DFT results

Rb2PNO6 (Pm) by AM05 → E_form -1.57 eV/atom
rhombohedral Zr2SrBaO6 (R3m) by revTPSS → volume per atom 14.7 Å³/atom